First-principles data

At the r²SCAN+rVV10 level, the mercury tin selenide HgSn<sub>4</sub>Se<sub>8</sub> in R-3m shows an intraband plasma frequency of 3.42 eV, an RMS Fermi velocity of 7.01 ×10⁵ m/s, a ρλ of 31.5 ×10⁻¹⁶ Ω m², a smallest principal plasma frequency of 2.78 eV, a maximum plasma frequency of 3.70 eV and a resistivity–mean free path product along the best axis of 27.0 ×10⁻¹⁶ Ω m². At the r2SCAN level, the Cr-Fe-Ni compound Cr<sub>3</sub>FeNi<sub>12</sub> in P4/mmm shows an intraband plasma frequency of 3.50 eV, an RMS Fermi velocity of 2.17 ×10⁵ m/s, a ρλ of 10.5 ×10⁻¹⁶ Ω m², a smallest principal plasma frequency of 3.09 eV, a maximum plasma frequency of 3.69 eV and a resistivity–mean free path product along the best axis of 9.25 ×10⁻¹⁶ Ω m².